Relaxed structures from a DFT study of Ni on Ga's site in GaP (F-43m)

They can include metastable forms and reference structures, such as a clean host or a free molecule. Learned potentials proposed many of the starting structures, and made any amorphous part.

A periodic cell (Ga107NiP108, charge -2, net moment 1 μB), relaxed in HSE06:
216
Lattice="0 0 16.3558 0 16.3559 0 -16.3559 0 0" pbc="T T T"
Ga -13.637 2.726 0.003
Ga -10.902 5.45 -0.001
Ga 0 5.445 0.003
P -4.086 1.364 1.347
P -1.364 14.997 1.346
P -14.987 1.361 1.372
P -9.539 1.363 1.361
P -12.265 4.09 1.364
P -6.813 4.086 1.36
P -1.365 4.098 1.373
P -14.992 6.817 1.364
P -9.539 6.816 1.362
P -4.09 6.813 1.362
P -12.266 9.543 1.362
P -6.813 9.544 1.36
P -1.363 9.543 1.361
P -14.997 12.27 1.359
P -9.538 12.27 1.36
P -4.081 12.278 1.352
P -12.27 14.993 1.361
P -6.804 15.002 1.352
Ga -13.63 0.005 2.727
Ga -2.725 0.001 2.706
Ga -10.903 2.724 2.724
Ga -5.441 2.713 2.713
Ga 0.001 2.727 2.722
Ga -8.173 5.448 2.721
Ga -13.632 5.451 2.726
Ga -2.722 5.453 2.728
Ga -10.904 8.179 2.724
Ga -5.45 8.179 2.721
Ga -0.003 8.18 2.724
Ga -13.634 10.91 2.72
Ga -8.176 10.907 2.723
Ga -2.731 10.913 2.716
Ga -10.904 13.633 2.721
Ga -5.45 13.632 2.713
Ga -0.014 13.643 2.711
Ga -8.169 16.352 2.716
P -12.265 1.363 4.093
P -6.814 1.363 4.087
P -1.364 1.362 4.087
P -14.993 4.089 4.094
P -9.54 4.089 4.088
P -4.09 4.087 4.088
P -12.267 6.815 4.089
P -6.814 6.815 4.087
P -1.363 6.818 4.094
P -14.993 9.542 4.088
P -9.54 9.542 4.088
P -4.088 9.544 4.086
P -12.266 12.268 4.086
P -6.813 12.269 4.086
P -1.363 12.269 4.086
P -14.995 14.993 4.087
P -9.539 14.994 4.086
P -4.088 14.995 4.084
Ga -0.003 10.906 5.45
Ga -13.632 13.631 5.45
Ga -10.903 -0.001 5.451
Ga -5.448 -0.001 5.452
Ga -0.004 -0.001 5.453
Ga -13.634 2.723 5.457
Ga -8.177 2.723 5.451
Ga -2.727 2.722 5.453
Ga -10.905 5.45 5.453
Ga -5.451 5.449 5.451
Ga -0.004 5.447 5.457
Ga -13.633 8.177 5.453
Ga -8.176 8.178 5.451
Ga -2.728 8.179 5.451
Ga -10.904 10.906 5.451
Ga -5.45 10.908 5.451
Ga -8.174 13.632 5.451
Ga -2.727 13.634 5.452
P -14.998 1.362 6.821
P -9.546 1.363 6.813
P -4.089 1.361 6.82
P -12.269 4.088 6.818
P -6.816 4.089 6.814
P -1.364 4.084 6.821
P -14.994 6.812 6.817
P -9.541 6.815 6.815
P -4.09 6.816 6.814
P -12.267 9.54 6.814
P -6.814 9.543 6.814
P -1.363 9.536 6.812
P -14.992 12.265 6.812
P -9.539 12.268 6.814
P -4.09 12.268 6.817
P -12.266 14.992 6.814
P -6.814 14.992 6.817
P -1.365 14.993 6.819
Ga -8.179 0.004 8.178
Ga -10.909 2.722 8.183
Ga -5.455 2.725 8.186
Ga -0.017 2.709 8.199
Ga -13.637 5.445 8.185
Ga -8.178 5.45 8.18
Ga -2.733 5.446 8.183
Ga -10.905 8.177 8.18
Ga -5.451 8.179 8.18
Ga -0.004 8.173 8.182
Ga -13.632 10.903 8.179
Ga -8.173 10.909 8.182
Ga -2.722 10.901 8.176
Ga -10.902 13.631 8.18
Ga -5.44 13.642 8.193
Ga 0 13.626 8.184
Ga -13.636 16.349 8.184
Ga -2.728 16.353 8.199
P -12.273 1.361 9.546
P -6.824 1.359 9.535
P -14.999 4.083 9.547
P -9.545 4.088 9.541
P -4.088 4.086 9.543
P -12.269 6.812 9.542
P -6.816 6.816 9.541
P -1.364 6.809 9.545
P -14.993 9.536 9.54
P -9.54 9.541 9.54
P -4.09 9.542 9.542
P -12.265 12.265 9.54
P -6.813 12.269 9.544
P -1.365 12.256 9.532
P -14.996 14.993 9.543
P -9.54 14.992 9.543
P -1.371 1.355 9.566
P -4.087 14.993 9.559
Ga -10.905 -0.001 10.908
Ga -5.424 0.045 10.932
Ga -13.652 2.708 10.921
Ga -8.173 2.726 10.903
Ga -2.782 2.682 10.948
Ga -10.909 5.447 10.907
Ga -5.455 5.444 10.905
Ga -0.017 5.43 10.921
Ga -13.634 8.173 10.907
Ga -8.177 8.179 10.906
Ga -2.727 8.176 10.908
Ga -10.903 10.905 10.906
Ga -5.441 10.917 10.916
Ga 0.001 10.908 10.902
Ga -13.637 13.626 10.904
Ga -8.164 13.642 10.917
Ga -2.68 13.654 10.929
Ga -0.046 16.298 10.948
P -4.067 1.309 12.321
P -15.02 1.355 12.275
P -9.538 1.361 12.268
P -12.273 4.084 12.268
P -6.824 4.095 12.27
P -1.371 4.063 12.275
P -14.998 6.809 12.268
P -9.546 6.817 12.267
P -4.089 6.81 12.269
P -12.265 9.536 12.266
P -6.814 9.542 12.267
P -1.364 9.543 12.267
P -14.987 12.258 12.269
P -9.539 12.269 12.267
P -4.086 12.283 12.266
P -12.272 14.993 12.268
P -6.798 14.996 12.267
P -1.421 15.013 12.321
Ga -8.157 0.001 13.629
Ni -2.675 0.054 13.575
Ga -10.905 2.721 13.631
Ga -5.424 2.698 13.585
Ga -13.636 5.446 13.637
Ga -2.728 5.431 13.632
Ga -8.179 5.452 13.625
Ga -10.903 8.179 13.63
Ga -5.448 8.178 13.63
Ga -0.004 8.177 13.631
Ga -13.63 10.903 13.625
Ga -8.169 10.913 13.634
Ga -2.725 10.924 13.628
Ga -10.904 13.634 13.63
Ga -0.03 13.657 13.583
Ga -13.652 16.354 13.631
Ga -0.046 2.681 13.688
Ga -5.397 13.683 13.671
P -4 15.082 14.904
P -1.421 1.309 14.973
P -12.272 1.361 14.992
P -6.798 1.363 14.99
P -14.996 4.086 14.992
P -9.54 4.087 14.994
P -4.087 4.07 14.992
P -12.266 6.816 14.993
P -6.814 6.813 14.993
P -1.365 6.81 14.993
P -14.995 9.543 14.993
P -9.539 9.544 14.991
P -4.088 9.545 14.991
P -12.27 12.269 14.993
P -6.804 12.278 14.984
P -1.364 12.284 14.989
P -15.014 14.995 14.99
P -9.537 14.995 14.991
Ga -0.03 0.047 16.328
Ga -8.164 2.713 16.344
Ga -2.68 2.7 16.331
Ga -5.44 5.437 16.343
Ga -0.014 10.918 16.343
Ga -13.647 13.643 16.342
Ga -2.768 13.683 16.302
Ga -5.397 16.315 16.302
Ga -10.904 0 16.352
Ga -13.632 8.18 16.354
Ga -8.174 8.179 16.353
Ga -2.727 8.178 16.352
Ga -10.904 10.909 16.353
Ga -5.45 10.917 16.353
Ga -8.165 13.633 16.353
